Simulation summary

With rev-vdW-DF2, we obtain for solid C7H21B3ClN5 (SMILES CN(C)B1N(C)B(Cl)N(C)B(N(C)C)N1C) (molecular crystal, space group P21/c, 4 formula units per primitive cell) a ⟨B–Cl⟩ of 1.812 Å, a ⟨B–N⟩ of 1.446 Å, a shortest intermolecular boron–hydrogen contact distance of 2.76 Å, a shortest intermolecular carbon–boron contact distance of 3.46 Å and a shortest intermolecular carbon–hydrogen contact distance of 2.77 Å.